| Crystal | Symmetry | System | Method | Remark | ω_max(Γ) [cm^-1] |
|---|---|---|---|---|---|
| Ca4OS3 | Pmn21 | +2.4% shear strain between [100] and [010] | HSE06 | without LO-TO splitting | 378 |
| Ge1 Pb6 Sn1 | P3m1 | - | r²SCAN | without LO-TO splitting | 165 |
| Ag1 Ga1 Sr2 | Fm-3m | - | MACE-MPA-0 (machine-learned potential) | without LO-TO splitting | 110 |
| In3GaTeS3 | Pm | +0.5% biaxial strain in the (001) plane | GGA-PBEsol | without LO-TO splitting | 324 |
| Hf2 La2 O5 Se2 | I4/mmm | - | GGA-PBEsol | without LO-TO splitting | 849 |
| N1 Pt1 Ta3 | Pm-3m | with the lattice vectors of V3PtN | BEEF-vdW | without LO-TO splitting | 898 |
| Si4 Ta1 Ti1 V2 | Pmm2 | - | GGA-PBEsol | without LO-TO splitting | 444 |
| As1 In4 P3 | P3m1 | +0.8% [0001] uniaxial strain | GGA-PBEsol | without LO-TO splitting | 323 |
| Cd1 La2 Si1 | Fm-3m | - | BLYP | without LO-TO splitting | 168 |
| Au1 Ni1 O2 | R-3m | - | r²SCAN | without LO-TO splitting | 594 |
| As1 Br1 Zn2 | I-42d | - | GGA-PBEsol | without LO-TO splitting | 295 |
| ZrAl3-type Pd3In | I4/mmm | -1% [001] uniaxial strain | HSE06 | without LO-TO splitting | 202 |